DFT results

[r²SCAN] La₂Mg₄IrAu [Amm2, #38]: states at Fermi level with spin-orbit coupling = 0.51 per eV per atom
[r²SCAN] PdPt₂In₄ [R3̄m, #166]: states at Fermi level with spin-orbit coupling = 0.46 per eV per atom
[r²SCAN] LaCu₂As₂O₄Te₂ [C2/m, #12]: states at Fermi level with spin-orbit coupling = 0.18 per eV per atom
[r2SCAN+rVV10] Zr₂InBi₂ [P4/mbm, #127]: states at Fermi level with spin-orbit coupling = 0.59 per eV per atom
[r²SCAN] Ta5Ni [C2/m]: states at Fermi level with spin-orbit coupling = 0.80 per eV per atom, cohesive energy with spin-orbit coupling = 7.05 eV/atom
[r²SCAN] PdAu₈In₂ [C2/m, #12]: states at Fermi level with spin-orbit coupling = 0.31 per eV per atom
[r²SCAN] Au₈In₃Ga₂ [C2/m, #12]: states at Fermi level with spin-orbit coupling = 0.31 per eV per atom
[r²SCAN] SrCuOsO₅ [C2/c, #15]: states at Fermi level with spin-orbit coupling = 0.32 per eV per atom
[r²SCAN] TaCoRuGa [F-43m]: states at Fermi level with spin-orbit coupling = 0.32 per eV per atom
[r²SCAN] Zr5ZnSb3 [P63/mcm]: states at Fermi level with spin-orbit coupling = 0.43 per eV per atom
[r²SCAN] Ca₄PdAgAu₂ [R3̄m, #166]: states at Fermi level with spin-orbit coupling = 0.69 per eV per atom
[r²SCAN] CaReN₂ [P4/mmm, #123]: states at Fermi level with spin-orbit coupling = 0.26 per eV per atom